Crystal & System & Functional & Remark & Result \\
\hline
hydroxylated (101) surface of α-cristobalite SiO2, 4.9 OH nm⁻², all single silanols & reaction O-Mg(C5H5)* + O3 → O-Mg(C5H5O3)* (oxidant's insertion; following O-H* + MgCp2 → O-Mg(C5H5)* + CpH; the grafted Mg is bonded to one O and one OH of the surface), 1.63 nm² surface cell & HSE06-D3(BJ)//r2SCAN+rVV10 with a ωB97M-V cluster correction & not checked against measurements; a barrierless path may exist; a higher saddle may lie on the way; a spin crossing wasn't calculated; one determinant describes ozone poorly; other bonds change too; the saddle covers only part of the step; the saddle may be that of another motion & ΔE‡ (from the start of the path) 0.53 eV \\
Ge(111), with one H on each top Ge atom & etch step (*Ge)GeH2F + HCl(g) → *GeH + GeH2ClF(g) (HCl breaking the last Ge-Ge back bond), 1.25 nm² cell & r2SCAN+rVV10 & this method missed its lab check on barriers & activation energy E_a with respect to the adsorbed reactant state 1.36 eV; ΔE‡ measured from the separated reactants 1.05 eV; energy barrier for the back reaction from the adsorbed product complex 1.40 eV \\
β-Si3N4(0001) (NH2: 6.0 nm⁻², NH: 6.0 nm⁻²) & etch step (*N)SnF3 + HF(g) → *NH + SnF4(g) (HF breaking the last Sn-N back bond; once the site has reacted with 2 HF; Sn in place of the reacting Si atom; the site also has a dative bond to *NH; the site also has a dative bond to *NH2), 1.50 nm² surface cell & HSE06-D3(BJ)//r2SCAN+rVV10 with a ωB97M-V cluster correction & r2SCAN+rVV10 missed its lab check on barriers & activation energy E_a with respect to the adsorbed reactant state 1.46 eV \\
chlorine-terminated Ge(001)-2×1 surface & reaction PH3(g) + Cl* → PH2* + HCl(g) (exchange with a surface group; the two bonds swap partners) at a surface Sn atom next to Ge, 2.56 nm² surface cell & HSE06-D3(BJ)//r2SCAN+rVV10 & not checked against measurements & energy barrier measured from the adsorbed state 0.72 eV; apparent barrier referenced to separated reactants 0.39 eV; reverse barrier height with respect to the products in their adsorbed state 0.42 eV; overall reaction barrier, maximum energy rise from any state to a subsequent state, including product desorption 0.72 eV \\
Si(100)-(2×1):H (one H per dimer atom) & reaction Si-H* + AlMeCl2 → Si-AlCl2* + CH4 (ligand exchange on a hydrogen-ended surface), 1.18 nm² supercell & r2SCAN+rVV10 & not checked against measurements & reaction barrier with respect to the adsorbed initial state 1.29 eV; E(TS) − E(separated reactants) 0.62 eV; back-reaction barrier from the surface-bound products 1.41 eV; effective barrier with desorption included (largest climb from any state to a later one along the reaction path) 1.29 eV \\
H-precovered InN(0001), reaction site excepted & reaction H2(g) + C2H5* → H* + C2H6(g) (exchange with a surface group; the molecule's H atom bonds to the surface group's C atom, and the rest of the molecule stays on the surface) at a surface In atom, H-covered to 0.75 monolayer, next to an H-covered In, 1.30 nm² periodic surface cell & ωB97M-V//r2SCAN+rVV10 & not checked against measurements & energy barrier measured from the adsorbed state 1.25 eV; apparent barrier referenced to separated reactants 1.03 eV; reverse barrier height with respect to the products in their adsorbed state 1.68 eV \\
Cl/Si0.5Ge0.5(100)-(2×1) at a coverage of one Cl on each dimer atom & etch step H(g) → H (on the site's neighbour Ge), with the surface's Si-Ge parted (the first reaction of H• near the Si-Ge back bond of (*Ge)2SiCl2; once the site has reacted with 1 Cl2), near the site: one Ge that starts bonded to Si at 2.37, Si at 2.39, Si at 2.42 and Ge at 2.47 Å, 1.22 nm² cell & rev-vdW-DF2//r2SCAN+rVV10 & r2SCAN+rVV10 missed its lab check on barriers; another bond may react more easily; includes the strain of a crowded layer; one random arrangement of the alloy; semilocal DFT tends to lower or remove radicals' barriers; the saddle may be that of another motion & activation energy E_a with respect to the adsorbed reactant state 0.03 eV; ΔE‡ measured from the separated reactants -0.03 eV; E_a,rev 1.17 eV; largest energy rise from any state to a later one on the reaction profile (overall barrier) 0.03 eV \\
bare TiN(111), ending in Ti & etch step SF6(g) → 6 F (each on 3 Ti) + S (on 3 Ti) (SF6 breaking its S-F bond), 0.93 nm² cell & r2SCAN+rVV10 & not checked against measurements; no saddle was found; r2SCAN+rVV10's magnetism here may be an artefact & ΔE‡ relative to the initial state 0.00 eV \\
vitreous La2Si2O7 & reaction Si-O + H2 → Si-H + H-O of one molecule with one Si-O bond, averaged over 3 representative bonds & PBE0-D3(BJ) on r2SCAN+rVV10 geometries & barely checked against measurements; a learned potential made the glass; probably about 0.2 eV too low, to judge by coupled cluster on molecules; the search is unsure in glasses with a metal; at some sites the attacked bond doesn't fully break; includes the molecule's move from another atom, where it may react more easily & activation energy relative to the molecule's lowest-energy state next to the bond 1.98 eV \\